GGA-PBEsol gives CdMg2ZnO4 [Amm2] an enthalpy of formation of -1.93 eV per atom. GGA-PBEsol predicts that MoSeTe [R3m] (remark: doubtful: it includes the strain energy of another functional's geometry) has an enthalpy of formation of -0.49 eV per atom. GGA-PBEsol gives Ga4P3N [P-43m] an enthalpy of formation of -0.31 eV per atom. GGA-PBE gives FeNi2 [I4/mmm] an enthalpy of formation of -0.05 eV per atom. GGA-PBEsol predicts that Hg4Te3Se [P-43m] (remark: doubtful) has an enthalpy of formation of -0.18 eV per atom. GGA-PBEsol predicts that WMoSi4 [Cmmm] (remark: doubtful: it includes the strain energy of another functional's geometry) has an enthalpy of formation of -0.53 eV per atom. GGA-PBE predicts that TaWN2 [P-6m2] (remark: doubtful: it includes the strain energy of another functional's geometry) has an enthalpy of formation of -0.78 eV per atom. GGA-PBEsol gives Na4CrSO8 [Amm2] an enthalpy of formation of -1.94 eV per atom. GGA-PBE predicts that Ga3AsP2 [Cc] has an enthalpy of formation of -0.40 eV per atom. rSCAN gives Sc2AlGaO6 [R3] (remark: doubtful: it includes the strain energy of another functional's geometry) an enthalpy of formation of -3.28 eV per atom. SCAN gives Ge2BiSb3Te8 [Pm] (remark: doubtful: it includes the strain energy of another functional's geometry) an enthalpy of formation of 0.04 eV per atom. r²SCAN predicts that Ba2PCl [R-3m] has an enthalpy of formation of -1.96 eV per atom. MACE-MPA-0 (machine-learned potential) gives SrPbLa4O8 [Amm2] an enthalpy of formation of -3.06 eV per atom. PET-OMAD-S (machine-learned potential) predicts that GeSi2N4 [P21/m] has an enthalpy of formation of -0.90 eV per atom. PBE+D3(BJ) predicts that Mo2S2SeTe [Cm] has an enthalpy of formation of -0.72 eV per atom. SevenNet-l3i5 (machine-learned potential) gives Ca3La3CdPb [R-3m] an enthalpy of formation of -0.26 eV per atom. GGA-PBEsol gives Cs7KF8 [Fm-3m] an enthalpy of formation of -2.67 eV per atom. MACE-MPA-0 (machine-learned potential) predicts that NbSe2 [P63/mmc] (remark: doubtful: it includes the strain energy of another functional's geometry) has an enthalpy of formation of -0.81 eV per atom. PET-OMat-S (machine-learned potential) predicts that PtPBr [P3m1] (remark: doubtful: it includes the strain energy of another functional's geometry) has an enthalpy of formation of -0.30 eV per atom. GGA-PBE predicts that a sheet of LaYGeI2 [R3m] (1 layer) (remark: doubtful: it includes the strain energy of another functional's geometry) has an enthalpy of formation of -1.34 eV per atom. GGA-PBEsol gives TiGe2O6 [C2] an enthalpy of formation of -2.12 eV per atom. r2SCAN+D3(BJ) gives a two-dimensional (2D) nanosheet of SnSiS2Se2 [Pm] (number of layers: 1) (remark: doubtful: it includes the strain energy of another functional's geometry) an enthalpy of formation of -0.39 eV per atom. GGA-PBE predicts that In3Ga3As5Sb [Pm] has an enthalpy of formation of -0.23 eV per atom. SevenNet-0 (machine-learned potential) predicts that In2GaAl2P5 [R3m] has an enthalpy of formation of -0.40 eV per atom. MACE-MPA-0 (machine-learned potential) predicts that SnSiO4 [P21] has an enthalpy of formation of -2.23 eV per atom. SCAN gives ZrSiSe [P4/nmm] (remark: doubtful: it includes the strain energy of another functional's geometry) an enthalpy of formation of -1.17 eV per atom. PET-OMAD-S+D3(BJ) (machine-learned potential) predicts that Cu2ZnSnSe2S2 [P1] has an enthalpy of formation of -0.42 eV per atom. GGA-PBE predicts that FeB-type TiSi [Pnma] has an enthalpy of formation of -0.77 eV per atom. In the lab, TiSi (Pnma) shows a formation enthalpy of -39.2 kcal/mol (298 K). PET-OMat-S (machine-learned potential) predicts that chalcopyrite MgSiN2 has an enthalpy of formation of -1.20 eV per atom. LAK predicts that SnSb2S2Te2 [R-3m] (remark: doubtful: it includes the strain energy of another functional's geometry) has an enthalpy of formation of 0.00 eV per atom. r²SCAN predicts that BIn3Sb2As2 [Amm2] has an enthalpy of formation of 0.03 eV per atom. GGA-PBEsol predicts that MgZn4S3O2 [Imm2] has an enthalpy of formation of -1.19 eV per atom.